DFT results

r²SCAN run on ordered Ta0.2Nb0.8N [Amm2] finished: formation energy = -1.38 eV atom⁻¹
LDA run on SrHfS3 [Pm-3m] finished: formation energy = -1.84 eV atom⁻¹
MACE-MPA-0 (machine-learned potential) run on Ga6SbBi5 [Pmm2] finished: formation energy = -0.02 eV atom⁻¹
r²SCAN run on RbSb2 [C2/m] finished: formation energy = -0.42 eV atom⁻¹
revPBE run on HfSnSiGeTe8, two-dimensional (2D) nanosheet (remark: doubtful: it includes the strain energy of another functional's geometry) finished: formation energy = -0.27 eV atom⁻¹
r²SCAN+rVV10 run on ordered TiS0.25Se0.25Te1.5 [Pm] (remark: doubtful: it includes the strain energy of another functional's geometry) finished: formation energy = -0.85 eV atom⁻¹
PBEsol run on ordered Cd0.25Zn0.75O [Cm] finished: formation energy = -1.35 eV atom⁻¹
PBEsol run on ScPb2NbO6 [Pmm2] finished: formation energy = -2.38 eV atom⁻¹
rev-vdW-DF2 run on PbCdI4 [P2/m] finished: formation energy = -0.89 eV atom⁻¹
PBEsol run on NiCu3Al3 [Cm] finished: formation energy = -0.31 eV atom⁻¹
PBE run on ordered Sc0.5Ga0.5N [P3m1] finished: formation energy = -1.01 eV atom⁻¹
LDA run on ordered InAs0.5Sb0.5 [R3m] finished: formation energy = -0.14 eV atom⁻¹
PBE run on LuCo6Sn6 [P6/mmm] finished: formation energy = -0.14 eV atom⁻¹
rSCAN run on AuCuCd4Sn4 [C2] (remark: doubtful: it includes the strain energy of another functional's geometry) finished: formation energy = 0.07 eV atom⁻¹
PBEsol run on ordered W0.75Mo0.25Se3 [P4mm] finished: formation energy = 0.22 eV atom⁻¹
PBE run on Sc2CrSiN4 [P-6m2] finished: formation energy = -0.77 eV atom⁻¹